crystal  space group  case  method  result
epsilon-Hf3N2  -  (11-20) facet, slab thickness = 8.0 Å  DFT-r2SCAN  avg. NN distance r_NN 2.146 angstrom; height difference between the highest and lowest nuclei in the film 6.388 angstrom; closest atom–atom distance 2.045 angstrom
SnLi2N2  P-3m1  (11-20) facet, slab thickness = 8.1 Å  PET-MAD-S 1.6 (machine-learned potential)  γ_surf 1.57 J/m2